DFT results

PSG with a 1:8 P:Si atomic ratio (modeled as Si₃₂P₄O₇₄), reaction Si-O + HF → Si-F + H-O of one molecule with one Si-O bond, at a typical Si–O–Si linkage of 148°, breaking bond 1.62 Å, target Si bonded to 4 O, leaving O to 2 Si; rev-vdW-DF2 on r2SCAN+rVV10 geometries (remark: barely checked against measurements; the glass is a bond-switching model; probably about 0.2 eV too low, to judge by coupled cluster on molecules); transition-state energy (relative to the free gas and the empty glass) 1.07 eV; activation barrier (from the molecule's lowest state beside the bond) 1.29 eV
elementary step Si₂H₆* → SiH₃SiH₂* + H* on O-covered Mo(110) with 8.0 preadsorbed O atoms per nm², surface cell area 1.12 nm²; RPBE//rev-vdW-DF2 (remark: the layer rearranges into a higher form than its reference, and a lower one may exist); energy of the transition state relative to the gas-phase reactant -1.02 eV
S at the Σ3(111)[1-10] symmetric tilt CTB of fcc Ir, replacing Ir, 5.21 solute atoms per nm²; PBEsol + spin-orbit coupling + Landauer transport (remark: the same calculation in r2SCAN missed its lab check on pure metals' clean boundaries; may not be converged); specific resistance added to the clean boundary's 0.497 fΩ m²; specific resistance 0.634 fΩ m²; mean electron reflection probability 53.5 %; Landauer conductance per area 0.8440 ×10¹⁵ S/m²
gas-phase reaction ReBr2 → ReBr + Br; ωB97M(2)//PBE0-D3(BJ) (remark: a ground state's spin is unsure); bond dissociation enthalpy at 298 K 405.3 kJ/mol
hydroxylated (-111) surface of monoclinic HfO₂ with 2.3 terminal OH/nm² and 2.3 bridging OH/nm², band of the antisymmetric N-C stretch of CH3 bonded to N (mixed with the rock of CH3 bonded to N; skeletal bend at Si bonded to two C, N and O; one mode per cell) at the reacting site after the step O-H* + SiMe2(NMe2)2 → O-SiMe2(NMe2)* + HNMe2, cell area 1.3 nm²; rev-vdW-DF2 (remark: such values missed their lab check in r2SCAN+rVV10; the product may have lower forms); harmonic wavenumber 1008 cm-1
breaking of the germanium–germanium bond in Ge(GeH₃)(SiH₃)(OH)-GeH₃ (a molecular model of SiGe) by the OH⁻ ion in water, 3 additional explicit water molecules, 1 M etchant, associative mechanism; r2SCAN-D4/SMD//B3LYP-D4 (remark: this method missed its lab check); Gibbs energy of the reactant complex relative to the separated reactants (25 °C) 4.7 kJ/mol; Gibbs energy of the first transition state relative to the separated reactants (Ge-O forms and H transfer, 25 °C) 28.7 kJ/mol; Gibbs energy of the first intermediate relative to the separated reactants (adduct, 25 °C) 32.7 kJ/mol; Gibbs energy of the second transition state relative to the separated reactants (Ge-Ge breaks, 25 °C) 66.7 kJ/mol; Gibbs energy of the second intermediate relative to the separated reactants (with the bond broken and a new group on the center, 25 °C) 55.5 kJ/mol; Gibbs energy of the third transition state relative to the separated reactants (H transfer, 25 °C) 67.4 kJ/mol
S solute at the Σ5(310)[001] STGB in fcc Rh, one segregated atom for every 0.91 nm² of boundary; PBEsol (remark: only its sign in r2SCAN was checked against measurements); Rice-Wang change in the work of separation per solute atom (negative if embrittling) (solute left where the cleavage finds it) -1.83 eV
gas-phase dissociative electron attachment e⁻ + IrCp(CO)2 → Ir(CO)2⁻ + Cp; B2GP-PLYP-D3(BJ)//ωB97X-D3(BJ) (remark: not checked against measurements); thermochemical threshold energy at 0 K 2.02 eV
gas-phase reaction GaCl2(OPh) → GaCl2 + OPh; PBE0-D3(BJ); Ga-O distance to the leaving ligand in the reactant 1.763 Å; total Wiberg-Mayer bond order to the leaving ligand 0.81; relaxed force constant of the bond that breaks 376 N/m; Bader charge on the leaving ligand in the reactant -0.62 e; electronic dissociation energy to unrelaxed fragments 313 kJ/mol
layered hexagonal phase of GaN with a lutetium cation fraction of 8.33%, constrained to stay flat, Ga₄₄Lu₄N₄₈ SQS supercell, one configuration, coherent with wurtzite (0001) at -2% biaxial strain; r2SCAN+rVV10; mean Bader charge of Ga 1.65 e; mean Bader charge of Lu 1.99 e; mean Bader charge of N -1.68 e
Ge–Si bond oxidation in Ge(SiH₃)(OH)₂-SiH₃ (SiGe model cluster) by aqueous HO₂⁻, 1 mol L⁻¹ etchant, stepwise oxidation mechanism, no extra explicit waters; DLPNO-CCSD(T)/CBS//B3LYP-D4 plus ωB97M-V/SMD solvation (remark: this method missed its lab check; with so few waters the separated reactants lie too high, so the etchant seems too reactive; ωB97M-V's barriers for Ge and SiGe are far above those from measured etch rates); Gibbs energy barrier at 25 °C (largest rise from the reactants or any minimum reached first) 31.4 kJ/mol; log10 of the Eyring rate per bond in s⁻¹ (25 °C, 1 mol/L of etchant) 7.3
first intermediate in the aqueous cleavage of the Ge-O bond of Ge(OH)3-OSi(OH)3 (a cluster model of SiGe's oxide) by acid hydrolysis with H3O⁺, 3 further explicit waters, etchant at 1 mol/L, associative path; at this point: adduct; B3LYP-D4/C-PCM; Ge-O distance (bond to the leaving group) 1.783 Å
non-crystalline Ga-Zn oxide of metal composition Ga:Zn = 1:1, Zn atom (neighbours O at 1.88, 1.94 and 1.94 Å; nearest metal Ga at 2.80 Å; 2.35 Å from the defect) at an O vacancy holding one H (charge 0; as H on metal; the missing O was bonded to 1 Ga and 3 Zn; nearest metals Zn at 1.7 Å, Zn at 2.0 Å, Ga at 2.2 Å, Zn at 2.3 Å and Ga at 3.3 Å); LAK on r2SCAN geometries (remark: a learned potential made the glass; this form is never the stable one in HSE06); net s spin on the atom (in its PAW sphere) 0.007 electrons; net p spin on the atom (in its PAW sphere) 0.019 electrons; net d spin on the atom (in its PAW sphere) 0.021 electrons
reaction Ru(dmbd)(CO)3* → Ru(CO)3* + dmbd* on Ru(10-15), dmbd: 2,3-dimethylbutadiene; harmonic transition-state theory on rev-vdW-DF2 (remark: this method missed its lab check on barriers; the path may rise further; it probably has a faster way to split; only an estimate, as no saddle converged); log10 of the forward rate constant in s⁻¹ (200 °C) 4.6; log10 of the forward rate constant in s⁻¹ (300 °C) 6.2; log10 of the forward rate constant in s⁻¹ (400 °C) 7.4; log10 of the backward rate constant in s⁻¹ (300 °C, per site at unit coverages) -11.2; log10 of the reaction probability per collision from the gas (300 °C) 0.0
pristine β-Si₃N₄(0001), surface N atom (bonded to N and Si; 0.6 Å above the adsorbate-free surface's top heavy atom) beside reacted O3 (split into O (on Si) and O2 (on N and Si)), adsorbate coverage of 0.67 per nm²; PBEsol ΔSCF on r2SCAN+rVV10 geometries (remark: its lab check passed, but had no case like this; the surface is metastable, as it has a lower form; other products may be lower; less sure, as electrons probably drifted into a level that the hole pulls down); core-level N 1s binding energy (from the vacuum level of the adsorbate-free surface, calibrated to one measured line) 403.68 eV; core-level N 1s binding-energy shift (relative to the substrate's own line) 0.87 eV
SiClOH* on Si-terminated t-WSi₂(112); rev-vdW-DF2 (remark: this method missed its lab check); formation energy (against H2O(g), SiH4(g), HCl(g) and H2(g)) -2.34 eV